Formula & Space group & Functional & Result \\
\hline
Ca3Sc2Ti3O12 & R3 & r2SCAN & density 3.79 g/cm³; energy above competing phases 88 meV/atom; cohesive energy 6.58 eV/atom \\
LiMg$_2$In$_2$ & No. 12 & r2SCAN & density 4.35 g/cm³; energy above competing phases 43 meV/atom; cohesive energy 2.14 eV/atom; states at Fermi level 0.32 per eV per atom \\
SrLuS$_2$ & No. 166 & r2SCAN & density 5.97 g/cm³; energy above competing phases 26 meV/atom; cohesive energy 5.25 eV/atom; states at Fermi level 0.33 per eV per atom \\
HfCrAl6 & Cmmm & PBE & density 5.12 g/cm³; energy above competing phases 69 meV/atom; cohesive energy 4.10 eV/atom; states at Fermi level 0.40 per eV per atom \\